HfTaN in Pmn2_1, no. 31 (ordered Pmn21 structure with 42% unlike-atom pairs) was studied in DFT-PBEsol, where its cell volume per atom equals 14 Å^3/atom.
Within DFT-PBE, LaCrSn4 in Pmma is found to have a cell volume per atom of 25 Å^3/atom.
Within DFT-r2SCAN, Li2PtIn in F-43m, no. 216 is found to have a cell volume per atom of 16 Å^3/atom.
AuGaSeTe in R3m was studied in SevenNet-0 (machine-learned potential), where its cell volume per atom equals 29 Å^3/atom.